When the (010) face of tantalum molybdenum carbide Ta2Mo2C3 [C2/m] (6.2 Å film) is calculated with GGA-PBEsol, the surface energy is 3.6 J/m².
When a Ge-on-Sb substitution in Mg2InSbN4 [Pmn2_1] (1 in 4) is calculated with DSH (remark: doubtful), the computed widest gap near the Fermi level is 1.427 eV.
We ran r2SCAN+D4 on a Br-on-F substitution (2-fold site) in sodium silver thallium fluoride NaAgTl2F6 [R3] (1 in 18) (remark: doubtful: it includes the strain energy of another functional's geometry) and found that its substitution energy is 1.6 eV.
When a neutral Al-on-Ni antisite (site 1 of 3) in Ru2CoNi3Al6 [P3m1] (36-atom cell, from the pure elements) is calculated with MACE-MPA-0 (machine-learned potential), the formation energy is 1.6 eV.
When LaYGeSe [R3m] is calculated with PET-MAD-S 1.6 (machine-learned potential), the bulk modulus is 58 GPa.
We ran r²SCAN on the gallium manganese tungsten oxide Ga2MnWO8 [Cmmm] and found that its volume is 10 Å³ per atom.
We ran WC+SOC on a thin (001)-oriented layer of Au2Al intermetallic (about 11 Å thick, with Zn for the outermost Au) and found that its density of states within about 0.2 eV of the Fermi level is 0.412 states/eV per atom.
We ran r²SCAN on the (100) surface of α-cristobalite GeO2 [P41212] (5.0 Å film) and found that its electron affinity is 4.4 eV.
When the (010) face of lutetium(III) telluride (Lu2Te3) [Fddd] (11.9 Å film) is calculated with GGA-PBEsol, the ionization potential is 5.0 eV.
We ran RS-DDH on a S-on-Cl substitution in potassium hexachloromanganate(IV) (K2MnCl6) [Fm-3m] (1 in 24) (remark: doubtful) and found that its computed widest gap near the Fermi level is 1.702 eV and its computed gap between filled and empty levels is 1.702 eV.
When In3Al2SbAs4 [Cm] is calculated with r²SCAN, the formation energy is -0.4 eV per atom.
When neutral H at an interstitial site in CrAl8 intermetallic [I4/mmm] (27-atom cell) is calculated with r2SCAN+rVV10, the density of states within about 0.4 eV of the Fermi level is 0.421 states/eV per atom, the spin polarisation near the Fermi level is 4.02 %, the net spin moment of the cell is 9.888 μB and the largest spin moment on one atom is 3.158 μB.
We ran PET-MAD-S 1.6 (machine-learned potential) on the (11-20) face of lead sulfide (PbS) [P6_3/mmc] (6.1 Å film) and found that its surface energy is 0.6 J/m².
When the (100) face of FePdNi4 intermetallic [C2/m] (7.5 Å film) is calculated with GGA-PBEsol, the surface energy is 2.6 J/m².
We ran WC on the (100) face of CaZn2Sn2 intermetallic [I4/mmm] (9.0 Å film) and found that its work function is 3.6 eV.
We ran HSE on a Te-on-Se substitution in stannite copper cadmium tin selenide (1 in 16) (remark: doubtful) and found that its computed widest gap near the Fermi level is 0.609 eV. When undoped Cu2CdSnSe4 (I-42m) is measured, the band gap is 0.9 eV.
We ran r2SCAN-L on a neutral Ge vacancy (site 11 of 11) in ordered Sn0.0625Ge0.6875Si0.25 [P1] (32-atom cell) and found that its density of states within about 0.4 eV of the Fermi level is 0.189 states/eV per atom.
We ran mBEEF on Hf3Ti3TeS5Se6 [P31m] (close pair) and found that its computed gap between filled and empty levels is 0.000 eV.
When an Ir-on-Nb substitution in strontium niobium nitride Sr2NbN3 [C2/c] (1 in 4) is calculated with GGA-PBEsol, the substitution energy is 5.2 eV.
When Co7NiCu4 intermetallic [P3m1] is calculated with EAM (force field), the bulk modulus is 154 GPa.
When a Ni-on-Li substitution in beta-LiPb (12.5% Ni) is calculated with GGA-PBEsol, the lattice constant a is 3.489 Å, the mean distance from the doped site to its 8 nearest neighbours is 2.882 Å and the change in volume per atom is -2.063 %.
We ran GGA-PBEsol on a neutral Au vacancy (5-fold site) in La2Au3AgAl4 intermetallic [P-4m2] (30-atom cell) and found that its density of states within about 0.4 eV of the Fermi level is 0.602 states/eV per atom.
We ran r²SCAN on the (11-20) Zr3TaC2N2 surface [R-3m] (8.0 Å film) and found that its density of states within about 0.2 eV of the Fermi level is 0.387 states/eV per atom.
When Sc3Zn7Ga2 intermetallic [C2/m] is calculated with GGA-PBEsol, the bulk modulus is 92 GPa.